Simulation summary

Compound  Symmetry  Case  Functional  Binding energy (positive if bound) for Fermi level at the host's own trapped hole's level [eV]  Binding energy (positive if bound) for Fermi energy at mid-gap [eV]  Binding energy (positive if bound) for Fermi energy at the conduction band edge [eV]  Binding energy (positive if bound) for neutral defects [eV]
β-Ga2O3  C2/m  Ti on Ga's site next to Zn on Ga's site  HSE  -0.12  0.62  0.06  3.16